Simulation summary

According to r2SCAN with HSE06 band edges, a substitutional promethium impurity at the zinc site (PmZn) in orthorhombic O3SeZn [Pnma] (remark: 4f levels left out) has a transition level above valence band (+1/-1) of 3.21 eV and a transition level below conduction band (+1/-1) of 1.97 eV.